Compound, Case, Method, Instantaneous restoring force experienced by the SiBr moiety at time 9.63 fs [eV/Å], Instantaneous restoring force experienced by the SiBr moiety at time 19.78 fs [eV/Å], Instantaneous restoring force experienced by the SiBr moiety at time 30.3 fs [eV/Å], Instantaneous restoring force experienced by the SiBr moiety at time 41.35 fs [eV/Å], Instantaneous restoring force experienced by the SiBr moiety at time 54.94 fs [eV/Å], Instantaneous restoring force experienced by the SiBr moiety at time 67.28 fs [eV/Å]
H-passivated Si(111) (one H per top-layer Si) after substitution of Br for H at 5.2 nm⁻², "recoil ejection of SiBr from the surface, kick along the outward normal to the group SiBr as a whole, which has 3 Si-Si bonds to the surface and whose Si lies 2.23 Å below the highest atom, 1.15 nm² cell at 0 K, one trajectory after a recoil of 16.42 eV", r2SCAN molecular dynamics, 3.19, 4.51, 4.01, 2.55, 2.04, 2.03